bare Pd(111), ordered monolayer of the carboxylic acid C7H6O2 (R-COOH → RCOO* + ½ H2, R = phenyl), 4.36 molecules per nm², 2 per cell
functional: rev-vdW-DF2
remark: this kind of calculation missed its lab check; r2SCAN+rVV10's magnetism here may be an artefact; such tilts were far too large
average tail tilt angle from the surface normal: 8.5 degrees